{"formula": "post-reaction complex of the ligand exchange ReF6 + AlH3 → ReHF5 + AlH2F in the gas phase", "case": "calculated as a doublet", "xc": "ωB97X-D3(BJ)", "r(Al–F) for the bond made in the reaction [Å]": 1.83, "MBO of the Al–F bond that forms in the reaction": 0.57}
{"formula": "protolytic elimination of HF from AlFI2 + HI to form AlI3 in the gas phase", "xc": "ωB97X-D3(BJ)", "reacting Al-F bond length in reactant 1 [Å]": 1.64, "MBO of the reacting Al–F bond in reactant 1": 1.14, "atomic charge of Al in the first reactant from Hirshfeld population analysis [e]": 0.50, "bond distance d(H–I) (reactant 2, reacting bond) [Å]": 1.61, "H-I Mayer BO (reacting bond, reactant 2)": 0.99}
{"formula": "the reactant complex of the gas-phase ligand exchange SiF2(CH3)2 + Al(CH3)3 → SiF(CH3)3 + Al(CH3)2F", "case": "singlet", "xc": "ωB97X-D3(BJ)", "r(Al–F) for the bond made in the reaction [Å]": 2.09, "MBO of the Al–F bond that forms in the reaction": 0.25}
{"formula": "the product complex of the gas-phase ligand exchange W(CH3)2F4 + Al(CH3)3 → W(CH3)3F3 + Al(CH3)2F", "case": "singlet", "xc": "ωB97X-D3(BJ)", "r(Al–F) for the bond made in the reaction [Å]": 1.81, "MBO of the Al–F bond that forms in the reaction": 0.59}
{"formula": "an intermediate of the gas-phase ligand exchange ZrF4 + Al(N(CH3)2)3 → Zr(N(CH3)2)F3 + Al(N(CH3)2)2F", "case": "singlet, with both the old and the new bonds", "xc": "ωB97X-D3(BJ)", "r(Al–F) for the bond made in the reaction [Å]": 1.79, "MBO of the Al–F bond that forms in the reaction": 0.71}